Calculated properties

Al₄In₂WO₁₂ [P1, no. 1] was studied in TPSS (remark: doubtful: it includes the strain energy of another functional's geometry), where its ΔE_mix vs. R-3 Al₆WO₁₂ and R-3 In₆WO₁₂ equals 40.05 meV per atom.
Al3In3WO12 [R3] was studied in WC (remark: doubtful: it includes the strain energy of another functional's geometry), where its ΔE_mix vs. R-3 Al₆WO₁₂ and R-3 In₆WO₁₂ equals 48.93 meV per atom.